{"compound": "ordered Sr3As0.5P1.5", "space_group": "P2_1/c", "method": "r²SCAN+rVV10", "bulk-to-shear modulus ratio": 1.99, "longitudinal speed of sound [km s⁻¹]": 3.99, "vt [km s⁻¹]": 2.19, "mean sound speed [km s⁻¹]": 2.44, "Debye temp. [K]": 225, "minimum lattice thermal conductivity [W/m-K]": 0.45}
{"compound": "CoPt", "space_group": "C2/m", "method": "r²SCAN", "remark": "metallic, and in good metals electrons carry most of the heat", "bulk-to-shear modulus ratio": 3.11, "longitudinal speed of sound [km s⁻¹]": 4.43, "vt [km s⁻¹]": 2.10, "mean sound speed [km s⁻¹]": 2.36, "Debye temp. [K]": 297, "minimum lattice thermal conductivity [W/m-K]": 0.86}
{"compound": "Sc4Ag2AuIn", "space_group": "R-3m", "method": "r²SCAN", "remark": "metallic, and in good metals electrons carry most of the heat", "bulk-to-shear modulus ratio": 2.65, "longitudinal speed of sound [km s⁻¹]": 4.37, "vt [km s⁻¹]": 2.19, "mean sound speed [km s⁻¹]": 2.46, "Debye temp. [K]": 268, "minimum lattice thermal conductivity [W/m-K]": 0.65}
{"compound": "ScTa2Ir9", "space_group": "P4/mmm", "method": "r²SCAN", "remark": "metallic, and in good metals electrons carry most of the heat", "bulk-to-shear modulus ratio": 1.65, "longitudinal speed of sound [km s⁻¹]": 5.36, "vt [km s⁻¹]": 3.11, "mean sound speed [km s⁻¹]": 3.45, "Debye temp. [K]": 417, "minimum lattice thermal conductivity [W/m-K]": 1.1}
{"compound": "C12H10Br4", "space_group": "P-1", "method": "r²SCAN+rVV10", "bulk-to-shear modulus ratio": 1.92, "longitudinal speed of sound [km s⁻¹]": 2.80, "vt [km s⁻¹]": 1.55, "mean sound speed [km s⁻¹]": 1.73, "Debye temp. [K]": 224, "minimum lattice thermal conductivity [W/m-K]": 0.62}
{"compound": "BaSrAu2Ga2", "space_group": "P-3m1", "method": "r²SCAN", "remark": "metallic, and in good metals electrons carry most of the heat", "bulk-to-shear modulus ratio": 3.24, "longitudinal speed of sound [km s⁻¹]": 3.00, "vt [km s⁻¹]": 1.40, "mean sound speed [km s⁻¹]": 1.58, "Debye temp. [K]": 157, "minimum lattice thermal conductivity [W/m-K]": 0.36}
{"compound": "La2Ag", "space_group": "P4/mmm", "method": "r²SCAN", "remark": "metallic, and in good metals electrons carry most of the heat", "bulk-to-shear modulus ratio": 2.10, "longitudinal speed of sound [km s⁻¹]": 2.90, "vt [km s⁻¹]": 1.56, "mean sound speed [km s⁻¹]": 1.75, "Debye temp. [K]": 166, "minimum lattice thermal conductivity [W/m-K]": 0.34}
{"compound": "MnV2O5", "space_group": "Cmcm", "method": "r²SCAN+U", "bulk-to-shear modulus ratio": 2.55, "longitudinal speed of sound [km s⁻¹]": 7.67, "vt [km s⁻¹]": 3.90, "mean sound speed [km s⁻¹]": 4.37, "Debye temp. [K]": 577, "minimum lattice thermal conductivity [W/m-K]": 1.7}
{"compound": "BaPtBi", "space_group": "P-6m2", "method": "r²SCAN+rVV10", "remark": "metallic, and in good metals electrons carry most of the heat", "bulk-to-shear modulus ratio": 2.82, "longitudinal speed of sound [km s⁻¹]": 2.94, "vt [km s⁻¹]": 1.44, "mean sound speed [km s⁻¹]": 1.62, "Debye temp. [K]": 154, "minimum lattice thermal conductivity [W/m-K]": 0.33}
{"compound": "HfCuSn2", "space_group": "P4/nmm", "method": "r²SCAN", "remark": "metallic, and in good metals electrons carry most of the heat", "bulk-to-shear modulus ratio": 2.46, "longitudinal speed of sound [km s⁻¹]": 4.01, "vt [km s⁻¹]": 2.06, "mean sound speed [km s⁻¹]": 2.31, "Debye temp. [K]": 254, "minimum lattice thermal conductivity [W/m-K]": 0.62}
{"compound": "La2ScPt3Si4", "space_group": "P-4m2", "method": "r²SCAN", "remark": "metallic, and in good metals electrons carry most of the heat", "bulk-to-shear modulus ratio": 2.29, "longitudinal speed of sound [km s⁻¹]": 4.83, "vt [km s⁻¹]": 2.54, "mean sound speed [km s⁻¹]": 2.84, "Debye temp. [K]": 315, "minimum lattice thermal conductivity [W/m-K]": 0.77}
{"compound": "CsLa2CuSe4", "space_group": "Cmcm", "method": "r²SCAN+rVV10", "bulk-to-shear modulus ratio": 1.98, "longitudinal speed of sound [km s⁻¹]": 3.73, "vt [km s⁻¹]": 2.05, "mean sound speed [km s⁻¹]": 2.29, "Debye temp. [K]": 219, "minimum lattice thermal conductivity [W/m-K]": 0.45}
{"compound": "Ca2Pd6Ge", "space_group": "R-3m", "method": "r²SCAN", "remark": "metallic, and in good metals electrons carry most of the heat", "bulk-to-shear modulus ratio": 3.40, "longitudinal speed of sound [km s⁻¹]": 4.45, "vt [km s⁻¹]": 2.05, "mean sound speed [km s⁻¹]": 2.31, "Debye temp. [K]": 262, "minimum lattice thermal conductivity [W/m-K]": 0.69}
{"compound": "La2Pd3Si", "space_group": "Pmm2", "method": "r²SCAN", "remark": "metallic, and in good metals electrons carry most of the heat", "bulk-to-shear modulus ratio": 4.39, "longitudinal speed of sound [km s⁻¹]": 3.87, "vt [km s⁻¹]": 1.62, "mean sound speed [km s⁻¹]": 1.83, "Debye temp. [K]": 193, "minimum lattice thermal conductivity [W/m-K]": 0.50}
{"compound": "NiCuZnGa", "space_group": "F-43m", "method": "r²SCAN", "remark": "metallic, and in good metals electrons carry most of the heat", "bulk-to-shear modulus ratio": 3.42, "longitudinal speed of sound [km s⁻¹]": 4.95, "vt [km s⁻¹]": 2.27, "mean sound speed [km s⁻¹]": 2.56, "Debye temp. [K]": 331, "minimum lattice thermal conductivity [W/m-K]": 1.0}
{"compound": "Mn3P", "space_group": "I-4", "method": "r²SCAN", "remark": "metallic, and in good metals electrons carry most of the heat", "bulk-to-shear modulus ratio": 1.24, "longitudinal speed of sound [km s⁻¹]": 5.10, "vt [km s⁻¹]": 3.18, "mean sound speed [km s⁻¹]": 3.50, "Debye temp. [K]": 442, "minimum lattice thermal conductivity [W/m-K]": 1.1}